{"formula": "a-InGaZnO (In:Ga:Zn = 1:3:6)", "case": "O atom (of a hydroxyl; neighbours Zn at 1.96 Å (which has 5 O), Ga at 2.07 Å (4 O), Zn at 2.09 Å (4 O); H at 0.995 Å; 1.0 Å from the defect) at interstitial H (charge -1; as a hydroxyl; nearest metals Zn at 2.4 Å, In at 2.6 Å, Ga at 2.6 Å, Ga at 2.6 Å and Zn at 2.7 Å)", "xc": "r2SCAN ΔSCF", "remark": "a learned potential made the glass; metals trap two of the electrons, and in HSE06 such forms are almost never as stable as charge +1; without the cell's charged background, about 0.2 eV higher per unit of positive charge", "O 1s binding energy relative to the average for oxygen in the defect-free film [eV]": 0.86}
{"formula": "In-Zn-O in the amorphous phase (In:Zn at. ratio 1:2)", "case": "O atom (of a hydroxyl; neighbours Zn at 1.99 Å (which has 4 O), Zn at 2.00 Å (4 O), Zn at 2.15 Å (4 O); H at 0.987 Å; 0.99 Å from the defect) at interstitial H (charge +1; as a hydroxyl; nearest metals Zn at 2.3 Å, Zn at 2.5 Å, Zn at 2.5 Å, In at 2.6 Å and Zn at 2.7 Å)", "xc": "r2SCAN ΔSCF", "remark": "a learned potential made the glass; without the cell's charged background, about 0.2 eV higher per unit of positive charge", "O 1s binding energy relative to the average for oxygen in the defect-free film [eV]": 1.14}
{"formula": "a-InGaZnO (In:Ga:Zn = 4:1:1)", "case": "O atom (neighbours Ga at 1.85 Å (which has 5 O), In at 2.17 Å (6 O), In at 2.23 Å (7 O), Zn at 2.46 Å (5 O); 2.44 Å from the defect) at interstitial H (charge -1; as H on metal; nearest metals Zn at 1.6 Å, In at 1.9 Å, Ga at 2.8 Å, In at 2.9 Å and Ga at 3.0 Å)", "xc": "r2SCAN ΔSCF", "remark": "not checked against measurements; a learned potential made the glass; usually not the lowest form at this charge; includes a lasting rearrangement of the glass; without the cell's charged background, about 0.2 eV higher per unit of positive charge", "O 1s binding energy relative to the average for oxygen in the defect-free film [eV]": -0.89}
{"formula": "a-InGaZnO (In:Ga:Zn = 1:4:1)", "case": "O atom (of a hydroxyl; neighbours Ga at 2.08 Å (which has 5 O), Ga at 2.12 Å (5 O), In at 2.28 Å (3 O); H at 0.974 Å; 0.97 Å from the defect) at interstitial H (charge -1; as a hydroxyl; nearest metals Ga at 2.4 Å, Ga at 2.5 Å, In at 2.5 Å, Ga at 3.3 Å and Ga at 3.5 Å)", "xc": "LAK ΔSCF on r2SCAN geometries", "remark": "a learned potential made the glass; the structure isn't a minimum in HSE06; metals trap two of the electrons, and in HSE06 such forms are almost never as stable as charge +1; includes a lasting rearrangement of the glass; without the cell's charged background, about 0.2 eV higher per unit of positive charge", "O 1s binding energy relative to the average for oxygen in the defect-free film [eV]": 1.43}
{"formula": "Al₂O₃ layer on the 4H-SiC(0001) surface", "case": "O atom (bonded to 4 Al at 1.85 to 2.27 Å; 2.4 Å from the defect's centre; 2.2 Å into the amorphous Al2O3 from the interface at the C face (000-1) of 4H-SiC) at an O vacancy (charge +2; 2.1 Å into the amorphous Al2O3 from the interface at the C face (000-1) of 4H-SiC) in a stack", "xc": "PBEsol ΔSCF on HSE06 geometries", "remark": "atoms' shifts narrowly missed their lab check; one small model of the interface; includes a wider rearrangement of the stack", "O 1s binding energy shift with respect to the same atom without the defect [eV]": 1.51, "O 1s binding-energy shift excluding final-state screening, vs. the same atom with no defect [eV]": 1.60, "final-state component of the O 1s CLS vs. the same atom in the defect-free cell [eV]": -0.09}
{"formula": "GaN(0001) with an overlayer of Al₂SiO₅", "case": "O atom (bonded to 1 Si at 1.62 Å and 2 Al at 1.81 to 2.09 Å; 3.1 Å from the defect's centre; 3.1 Å into the amorphous Al2SiO5 from the interface at the Ga face (0001) of GaN) at a Ga dangling bond (backed by three N) with added OH (charge 0; 0.2 Å into the amorphous Al2SiO5 from the interface at the Ga face (0001) of GaN) in a stack", "xc": "PBEsol ΔSCF on HSE06 geometries", "remark": "atoms' shifts narrowly missed their lab check; one small model of the interface", "O 1s binding energy shift with respect to the same atom without the defect [eV]": 0.46, "O 1s binding-energy shift excluding final-state screening, vs. the same atom with no defect [eV]": 0.53, "final-state component of the O 1s CLS vs. the same atom in the defect-free cell [eV]": -0.07}
{"formula": "bare (101̄0)-oriented β-Si₃N₄ surface", "case": "O atom (bonded to 2 O) of intact adsorbed O3, coverage 0.76 × 10¹⁴ cm⁻²", "xc": "r2SCAN ΔSCF on r2SCAN+rVV10 geometries", "remark": "not checked against measurements; a bond of the surface opens; less sure, as electrons probably drifted into a level that the hole pulls down", "ΔBE O 1s (ref. O bonded to 2 O in gas-phase O₃) [eV]": -7.06, "final-state effect on the O 1s binding-energy shift with respect to O bonded to 2 O in gaseous O₃ [eV]": -3.10}
{"formula": "HfO₂/SiO₂/strained-Si₀.₅Ge₀.₅(001) stack (Si in-plane lattice parameter)", "case": "O atom (bonded to 2 Si at 1.61 to 1.70 Å with an angle of 161°; 1.7 Å from the defect's centre; at the Si0.5Ge0.5/SiO2 interface at the channel's lower face) at a Si dangling bond (backed by one Ge, one O and one Si) (charge -1; at the Si0.5Ge0.5/SiO2 interface at the channel's lower face) in a stack", "xc": "r2SCAN ΔSCF on HSE06 geometries", "remark": "atoms' shifts narrowly missed their lab check; one small model of the interface; the alloy is an ordered stand-in", "O 1s binding energy shift with respect to the same atom without the defect [eV]": -0.97}
{"formula": "In-Ga-O in the amorphous phase (In:Ga at. ratio 2:1)", "case": "O atom (neighbours Ga at 1.93 Å (which has 5 O), In at 2.16 Å (5 O), In at 2.20 Å (6 O), In at 2.25 Å (5 O); 2.39 Å from the defect) at an O vacancy holding one H (charge +1; as H on metal; the missing O was bonded to 2 In and 2 Ga; nearest metals Ga at 2.0 Å, In at 2.0 Å, In at 2.2 Å, Ga at 2.5 Å and Ga at 3.7 Å)", "xc": "r2SCAN ΔSCF", "remark": "not checked against measurements; a learned potential made the glass; without the cell's charged background, about 0.2 eV higher per unit of positive charge", "O 1s binding energy relative to the average for oxygen in the defect-free film [eV]": 0.45}
{"formula": "amorphous In-Ga-Zn oxide (In:Ga:Zn = 3:2:1)", "case": "O atom (neighbours Zn at 2.09 Å (which has 4 O), In at 2.13 Å (6 O), In at 2.15 Å (5 O), In at 2.23 Å (6 O); 3.03 Å from the defect) at interstitial H (charge -1; as H on metal; nearest metals Zn at 1.7 Å, In at 2.0 Å, Ga at 3.0 Å, In at 3.3 Å and Zn at 3.4 Å)", "xc": "LAK ΔSCF on r2SCAN geometries", "remark": "not checked against measurements; a learned potential made the glass; usually not the lowest form at this charge; includes a lasting rearrangement of the glass; without the cell's charged background, about 0.2 eV higher per unit of positive charge", "O 1s binding energy relative to the average for oxygen in the defect-free film [eV]": -0.73}
{"formula": "HfO₂/SiO₂ gate stack on Si(110)", "case": "O atom (bonded to 4 Hf at 2.10 to 2.38 Å; 2.7 Å from the defect's centre; 4.2 Å into the amorphous HfO2 from the SiO2/HfO2 interface nearest the channel's lower face) at an O vacancy (charge 0; 4.8 Å into the amorphous HfO2 from the SiO2/HfO2 interface nearest the channel's upper face) in a stack", "xc": "PBEsol ΔSCF on HSE06 geometries", "remark": "atoms' shifts narrowly missed their lab check; one small model of the interface; includes this model's interface dipole; not converged with the cell's size", "shift in the oxygen 1s binding energy from its average in the interior of the amorphous SiO₂ on the channel's upper face in the structure without the defect [eV]": -1.33, "initial-state contribution to the O 1s core-level shift, referenced to the mean line in the defect-free amorphous SiO₂ on the channel's upper face [eV]": 0.03}
{"formula": "ordered Hf₀.₅Zr₀.₅O₂", "sg": "Pc", "case": "N_O–Ta_Hf center, polar orthorhombic phase, Hf and Zr in alternate (001) planes, charge +2, on the O site with 2 Hf at 2.04 to 2.13 Å and 1 Zr at 2.17 Å, atom: O with 1 N at 1.55 Å, 1 Ta at 1.97 Å and 1 Zr at 2.23 Å, 1.5 Å from the defect", "xc": "PBEsol ΔSCF on r2SCAN geometries", "remark": "such values missed their lab check", "O 1s binding energy shift with respect to the corresponding site in the pristine bulk [eV]": 2.39, "O 1s core-level shift with respect to the site-averaged pristine bulk value [eV]": 2.16}
{"formula": "In-Zn-O in the amorphous phase (In:Zn at. ratio 1:3)", "case": "O atom (neighbours Zn at 1.94 Å (which has 3 O), Zn at 2.01 Å (4 O), Zn at 2.02 Å (4 O), Zn at 2.15 Å (4 O); 1.52 Å from the defect) at an O vacancy (charge +2; the missing O was bonded to 4 Zn; nearest metals Zn at 1.8 Å, Zn at 1.9 Å, Zn at 2.0 Å, Zn at 2.1 Å and Zn at 3.0 Å)", "xc": "LAK ΔSCF on r2SCAN geometries", "remark": "not checked against measurements; a learned potential made the glass; without the cell's charged background, about 0.2 eV higher per unit of positive charge", "O 1s binding energy relative to the average for oxygen in the defect-free film [eV]": 0.58}
{"formula": "hydroxyl-terminated hexagonal La₂O₃(0001) with a surface OH density of 10.0 nm⁻²", "case": "O atom (in C2H6AlO; bonded to H and Al, and to La of the surface; accepting 2 H bonds from O) of the adsorbed product of the step O-AlEt2* + H2O → O-AlEt(OH)* + C2H6 (earlier: AlEt3 monomer binds at O-H and loses Et as C2H6), coverage 0.83 × 10¹⁴ cm⁻²", "xc": "r2SCAN ΔSCF on r2SCAN+rVV10 geometries", "remark": "not checked against measurements; one of several forms of this termination; the surface is metastable, as it has a lower form; the product may have lower forms; a little less sure, as it converged slowly", "O 1s chemical shift referenced to the oxygen atom bonded to 2 H in the free H₂O molecule [eV]": -3.97, "screening term in ΔEB(O 1s) relative to O bound to 2 H in H₂O(g) [eV]": -2.68}
{"formula": "a-Al₂O₃ on a-SiO₂", "case": "O atom (bonded to 3 Al at 1.75 to 2.00 Å; 2.4 Å from the defect's centre; 3.0 Å into the amorphous Al2O3 from the interface) at an O vacancy with added 2 H (charge +4; 1.4 Å into the amorphous Al2O3 from the interface) in a stack", "xc": "HSE06 ΔSCF", "remark": "atoms' shifts narrowly missed their lab check; one small model of the interface; includes a wider rearrangement of the stack; an unsure alignment; the passivant doesn't stay bonded at the defect", "O 1s binding energy shift with respect to the same atom without the defect [eV]": 2.19}
{"formula": "HfO₂ (amorphous) on MoS₂ (monolayer)", "case": "O atom (bonded to 2 Hf at 1.96 to 1.98 Å with an angle of 136°; 3.1 Å from the defect's centre; 2.1 Å into the amorphous HfO2 from the interface) at an O dangling bond (backed by three Hf) (charge -1; 2.0 Å into the amorphous HfO2 from the interface) in a stack", "xc": "HSE06 ΔSCF on HSE06+D3(BJ) geometries", "remark": "atoms' shifts narrowly missed their lab check; one small model of the interface", "O 1s XPS peak shift toward higher binding energy from the average position inside the amorphous HfO₂ before the defect is introduced [eV]": -1.14}